Q: What does r2SCAN+U give for Mn4Sb2O9 (P-1)?
A: The bulk modulus B is 148 GPa.

Task: estimate the r²SCAN result for the (130) surface of Ti3SiO (Cmcm).
Answer: work function 3.89 eV

Task: estimate the r²SCAN result for the (1 0 1) facet of CaV₃O₈ (calcium vanadium oxide) (C2/m, #12).
Answer: specific surface energy 0.48 J/m2

Q: What does r²SCAN give for Ba₃Te₂O₉ (P6₃/mmc, #194)?
A: The ρ is 5.90 g/cc, the energy above the convex hull of competing phases is 54 meV per atom and the cohesive energy of the solid is 4.69 eV per atom.

Q: What does r²SCAN give for Ti₄Au₄C₃ (titanium gold carbide) (R3̄m, #166)?
A: The shear modulus is 79 GPa and the modulus of elasticity is 207 GPa.

Task: estimate the r²SCAN result for a (202̄1)-oriented intermetallic Zr₂Sn surface (P6̄2m, #189).
Answer: specific surface energy 1.62 J/m2

Q: What does HSE06 give for argutite (GeO₂)?
A: The computed band gap is 3.82 eV.
Experimentally, it has a band gap of 4.68 eV (rutile).

Q: What does r²SCAN give for intermetallic W₇Zn (Cmme, #67)?
A: The mean atomic volume is 15.7 A^3/atom.

Task: estimate the PBEsol against the same mixture relaxed again result for Ti₂GaSnC (titanium gallium tin carbide) (R3m, #160) (compare: mixture).
Answer: PBEsol energy relative to the mixture of competing phases 26 meV per atom

Task: estimate the r²SCAN result for MnCr₃O₆ (manganese chromium oxide) (P2₁, #4).
Answer: bulk modulus B 224 GPa

Task: estimate the r2SCAN+rVV10 result for Cd3ZnTe4 (I-42m).
Answer: ρ 5.73 g/cc, energy above the convex hull of competing phases 4 meV per atom and cohesive energy of the solid 2.46 eV per atom

Task: estimate the HSE06 result for Cu3Zn2TaO6 (C2/m).
Answer: computed minimum vertical gap between the valence and conduction bands 2.95 eV and computed band gap including spin-orbit coupling 2.93 eV

Task: estimate the r2SCAN+rVV10 result for La₄Ir₉B₂ (lanthanum iridium boride) (P3̄m1, #164).
Answer: magnetic moment per atom 0.00 Bohr magnetons per atom

Task: estimate the r2SCAN+rVV10 result for CsW₂ReTe₃ (cesium tungsten rhenium telluride) (P2₁/m, #11).
Answer: mean atomic volume 28.9 A^3/atom

Task: estimate the r²SCAN result for Gd4PdGa12 (Im-3m).
Answer: ρ 8.16 g/cc, energy above the convex hull of competing phases -6 meV per atom, cohesive energy of the solid 3.82 eV per atom and N(EF) 0.19 per eV per atom

Task: estimate the r2SCAN+rVV10 result for a (1 0 0)-oriented As₂S₃ surface (I2₁3, #199).
Answer: specific surface energy 0.29 J/m2